DFT results

gaseous TiBr(NMe2)3 by PBE0-D3(BJ) -> permanent dipole moment 3.72 D, E_HOMO -6.58 eV, calculated HOMO-LUMO energy gap 5.70 eV, ZPE correction to the electronic energy 647.1 kJ mol⁻¹, S°_298 550 J/(mol K), harmonic frequency of the mode with the highest IR intensity 2984 cm^-1
amorphous indium gallium zinc oxide with an atomic ratio of In:Ga:Zn = 5:1:3, In atom (bonded to 6 O; 2.53 Å from the defect) (the higher in coupling of 2 such) at interstitial H (charge +1; as a hydroxyl; nearest metals In at 2.5 Å, In at 2.5 Å, In at 3.0 Å, In at 3.0 Å and In at 3.0 Å) by r²SCAN (remark: such values missed their lab check, which had only other elements; a learned potential made the glass) -> C_Q(¹¹⁵In) -76 MHz, quadrupole asymmetry parameter η 0.80
amorphous InGaZnO4 quenched at 270 K/ps, O atom (bonded to 1 Ga and 3 Zn; 3.68 Å from the defect) at interstitial H (charge +1; as a hydroxyl; nearest metals Ga at 2.5 Å, Ga at 2.6 Å, Ga at 2.7 Å, In at 2.8 Å and Zn at 2.8 Å) by r²SCAN (remark: not checked against measurements; a learned potential made the glass; without the cell's charged background, about 0.2 eV higher per unit of positive charge; with the core hole its sign may differ) -> initial-state chemical shift of the O 1s binding energy from its mean in the defect-free film -0.07 eV, initial-state chemical shift of the O 1s XPS binding energy from the same atom's defect-free value 0.09 eV
Ta2AlC MAX phase [P63/mmc], (0001) top surface, current in that plane and perpendicular to [11-20], single crystal with fully diffuse surfaces by r2SCAN + a Boltzmann size-effect model (remark: not checked against measurements; its bulk resistivity comes from a calculation that missed its lab check) -> film resistivity ρ at t = 5 nm, T = 295 K 13.9 μΩ-cm, film resistivity ρ at t = 10 nm, T = 295 K 11.8 μΩ-cm, film resistivity ρ at t = 20 nm, T = 295 K 10.7 μΩ-cm
gas-phase ion-pair formation e⁻ + BH(NHMe)2 → B(NHMe)2⁺ + H⁻ + e⁻ by r2SCAN-D4//ωB97X-D3(BJ) (remark: not checked against measurements) -> thermodynamic energy threshold E_thr at 0 K 9.19 eV
a-Ta2O5 with a surface OH coverage of 4.7 per nm², aniline adsorbed, 1.27 nm² supercell, gas pressure 10 Pa by transition-state theory on rev-vdW-DF2//r2SCAN+rVV10 (remark: not checked against measurements; one patch of a glass that a learned potential made; the slab has a lower form) -> log10 θ_mol,eq (fractional, non-reactive) at 250 °C -1.9
cubic Laves phase Pt2La, r2SCAN-relaxed structure by HSE06 + Boltzmann transport with a constant mean free path (remark: the same calculation in r2SCAN missed its lab check) -> low-field Hall coefficient R0 at T = 295 K 20.6 ×10⁻¹⁰ m³/C
Rh2Si [Pnma], vacancy-mediated Rh self-diffusion jump, migration path of length 2.77 Å and fractional vector [0.32, -0.5, 0.13], initial site Rh 4c with closest neighbor Si at 2.47 Å, final site Rh 4c with closest neighbor Si at 2.39 Å by RPBE (remark: not checked against measurements) -> activation barrier for the jump 0.81 eV, backward hop barrier 0.84 eV
Si_db + H (site back-bonded to three Si) near the interface of a Si2N2O film on a Si(001) substrate, 1.0 Å from interface 2 on the Si side by HISS (remark: one site in one model; a lower structure may be missing; the same calculation in HSE06 missed its lab check) -> ΔE_rxn for passivation (ref. molecular H2, EF at Si midgap, neg. = exothermic) -1.10 eV
bare (0001) face of ruthenium, reaction Ru(cymene)(chd) → Ru(cymene)* + chd* (Ru(cymene)(chd) = (1,3-cyclohexadiene)(p-cymene)ruthenium) at a full inhibitor layer of butanethiol (bound by BuSH → C4H9S* + ½ H2; 5.7 per nm²), 1.57 nm² supercell by rev-vdW-DF2//r2SCAN+rVV10 (remark: not checked against measurements; a surface atom is drawn up, over an unknown barrier; from a constrained structure, not a true saddle; its electronic state is in doubt) -> TS energy relative to separated reactants 8.16 eV, activation barrier from the adsorbed state 8.75 eV, transition-state destabilization by the inhibitor (positive if raised), inhibited minus uninhibited surface at their respective best sites 10.37 eV
Al3Ni [Pnma], interstitial Ni by r2SCAN + transition-state theory with r2SCAN vibrations (remark: this method missed its lab check on diffusion in compounds) -> log10(D_defect,c / cm² s⁻¹) at 300 °C -13.9
(2×1)-reconstructed Si(100) surface with one Si–OH and one Si–H per dimer, all Si–OH on the same side of the row, C atom (in a molecule with no bond to the surface; bonded to H and 2 O) of intact adsorbed HCOOH, 0.85 nm⁻² coverage by PBEsol ΔSCF on r2SCAN+rVV10 geometries (remark: at best metastable, as a reacted form is lower; less sure, as electrons probably drifted into a level that the hole pulls down; a charge-transfer final state, so the main line may lie higher) -> C 1s core-level binding energy (CLBE, from the surface's pre-adsorption vacuum level, aligned to one measured peak) 292.62 eV
gas-phase dissociative ionization e⁻ + MoCl4(OiPr) → MoCl4⁺ + OiPr + 2 e⁻ by B2GP-PLYP-D3(BJ)//ωB97X-D3(BJ) (remark: not checked against measurements) -> thermodynamic energy threshold E_thr at 0 K 11.34 eV
gas-phase reaction ZnH2 → Zn + H2 by PBE0-D3(BJ) (remark: not checked against measurements) -> single-step barrier height in enthalpy at 298 K 312.2 kJ mol⁻¹, one-step activation entropy at 298 K and 1 bar 21 J/(mol K)
reaction Al(CH3)3* → Al(CH3)2* + CH3* on Al-terminated RuAl(100) precovered with 2.5 acac per nm², 1.61 nm² cell, acac: acetylacetonate by harmonic transition-state theory on r2SCAN+rVV10//rev-vdW-DF2 (remark: the same calculation in rev-vdW-DF2 missed its lab check on clean surfaces' barriers; may be too fast, as any rise to the separated fragments isn't counted) -> base-10 logarithm of the forward reaction rate constant in s⁻¹ at 200 °C -4.7, base-10 logarithm of the forward reaction rate constant in s⁻¹ at 300 °C -1.8, base-10 logarithm of the forward reaction rate constant in s⁻¹ at 400 °C 0.3, log10 of the reactive sticking probability at 300 °C, assuming no blocking by the layer -5.7
aqueous cleavage of the B-O bond of B(OH)2-OH by H2O2 (keeping its O-O bond), 1 M etchant, 3 more waters treated explicitly, associative channel by r2SCAN-D4/SMD//B3LYP-D4 (remark: this method missed its lab check) -> free energy of activation ΔG_act (25 °C, max. rise from reactants or any prior minimum) 47.6 kJ mol⁻¹, lg(k/s⁻¹) per bond from Eyring theory at 25 °C and c(etchant) = 1 mol/L 4.5
the aqueous cleavage of the Si-N bond of SiF3-NHSiH3 (a cluster model of silicon nitride) by HF, 3 further explicit waters, etchant at 1 mol/L, associative path by PBE0-D3(BJ)/SMD//B3LYP-D4 (remark: this method missed its lab check; ωB97M-V's Si-N barriers are far below those from measured etch rates) -> free energy of activation ΔG_act (25 °C, max. rise from reactants or any prior minimum) 41.4 kJ mol⁻¹, lg(k/s⁻¹) per bond from Eyring theory at 25 °C and c(etchant) = 1 mol/L 5.5
bare InP(110), C atom (bonded to 2 O and C) of intact adsorbed acetic acid, coverage 0.68 per nm² by r2SCAN ΔSCF on r2SCAN+rVV10 geometries (remark: not checked against measurements; less sure, as electrons probably drifted into a level that the hole pulls down) -> C 1s core-level shift (CLS) from the line of C with bonds to 2 O and to C in gas-phase AcOH -1.59 eV, C 1s final-state shift vs. C with 2 O and one C as nearest neighbors in AcOH vapor -3.03 eV
amorphous gallium zinc oxide (1:1 Ga:Zn) with one O replaced by N, EF at CBM, vs. ½N2 and ½O2, original O-site coordination: 1 Ga (1.80 Å) + 2 Zn (1.85, 1.96 Å) by HSE06 (remark: a learned potential made the glass; not checked against measurements, and a related check on crystals missed; one site in one model) -> defect formation energy E^f[X^q] for q = +1 6.12 eV, defect formation energy E^f[X^q] for q = -1 3.60 eV
an intermediate of the gas-phase ligand exchange In(CH3)3 + AlH(CH3)2 → InH(CH3)2 + Al(CH3)3, singlet, with both the old and the new bonds by ωB97X-D3(BJ) -> entropy with respect to the infinitely separated reactants (298 K, 1 bar) -182.8 J/(mol K), In–Al distance for the extra bond between the two reactants 2.75 Å, In–Al Mayer BO (additional inter-reactant bond) 0.19, Hirshfeld charge of the first reactant fragment 0.12 e
pre-reaction complex of the gas-phase ligand exchange Al(CH3)2Cl + AlI3 → Al(CH3)ClI + Al(CH3)I2, total electron spin 0 by PBE0-D3(BJ)//ωB97X-D3(BJ) (remark: not checked against measurements) -> 298 K enthalpy referenced to the isolated reactants -124.9 kJ mol⁻¹
dimerized (100) surface of Si0.5Ge0.5 with (2×1) periodicity and one hydrogen atom adsorbed on each dimer atom, N atom (in C6H18N3Sn; bonded to 2 C and Sn; one of 3 alike) of reacted Sn(NMe2)4 (split into C6H18N3Sn (on Ge) and C2H6N (on Si)), 0.82 nm⁻² coverage by PBEsol ΔSCF on r2SCAN+rVV10 geometries (remark: not checked against measurements; one random arrangement of the alloy; other products may be lower) -> XPS chemical shift of N 1s relative to nitrogen bonded to 2 C and Sn in gaseous tetrakis(dimethylamino)tin -1.11 eV
the gas-phase ion-pair formation e⁻ + EtOH → OEt⁺ (rearranged) + H⁻ + e⁻, parent molecule: ethanol by ωB97M-V//ωB97X-D3(BJ) (remark: not checked against measurements) -> thermodynamic energy threshold E_thr at 0 K 9.83 eV
reaction Ni(Cp)* + H* → Ni* + CpH* on Ni/Si-terminated NiSi(111) by harmonic transition-state theory on optB88-vdW//rev-vdW-DF2 (remark: the same calculation in rev-vdW-DF2 missed its lab check on barriers; the saddle is only one stage's, and another may be higher; DFT didn't follow the whole path) -> log10 of the forward rate constant in s⁻¹ at 200 °C, per site at unit coverages -2.8, log10 of the forward rate constant in s⁻¹ at 300 °C, per site at unit coverages 0.1, log10 of the forward rate constant in s⁻¹ at 400 °C, per site at unit coverages 2.1, log10 of the site-normalized backward rate constant in s⁻¹ at unit coverages, 300 °C 3.9